Calculations on Pt5YSi in P4/mmm, no. 123 with DFT-r2SCAN yield an average Bader volume per Y atom of 12.1 Å3, an average Bader volume per Pt atom of 19.1 Å3 and an average Bader volume per Si atom of 7.8 Å3.
With r2SCAN+rVV10, we obtain for AgK4CsP2 in P63/mmc, no. 194 an average Bader volume per Cs atom of 37.9 Å3, an average Bader volume per K atom of 25.4 Å3, an average Bader volume per Ag atom of 30.0 Å3 and an average Bader volume per P atom of 49.1 Å3.
With DFT-r2SCAN, we obtain for Ga2AuCu4 in Immm, no. 71 an average Bader volume per Cu atom of 11.9 Å3, an average Bader volume per Au atom of 20.6 Å3 and an average Bader volume per Ga atom of 13.8 Å3.
With DFT-r2SCAN, we obtain for silica in Imma, no. 74 an average Bader volume per Si atom of 2.7 Å3 and an average Bader volume per O atom of 18.4 Å3.
With DFT-r2SCAN, we obtain for Al2Cu8Ge in C2/m, no. 12 an average Bader volume per Cu atom of 13.1 Å3, an average Bader volume per Al atom of 7.6 Å3 and an average Bader volume per Ge atom of 14.8 Å3.
With DFT-r2SCAN, we obtain for BaSrCaSeO6 in F-43m an average Bader volume per Ba atom of 21.4 Å3, an average Bader volume per Sr atom of 17.2 Å3, an average Bader volume per Ca atom of 10.6 Å3, an average Bader volume per Se atom of 6.1 Å3 and an average Bader volume per O atom of 13.0 Å3.
With DFT-r2SCAN, we obtain for Mn6WTi5 in Cmmm, no. 65 an average Bader volume per Ti atom of 9.9 Å3, an average Bader volume per W atom of 17.5 Å3 and an average Bader volume per Mn atom of 15.4 Å3.
Calculations on Mg3NbPd12 in P4/mmm with DFT-r2SCAN yield an average Bader volume per Mg atom of 5.4 Å3, an average Bader volume per Nb atom of 12.5 Å3 and an average Bader volume per Pd atom of 17.9 Å3.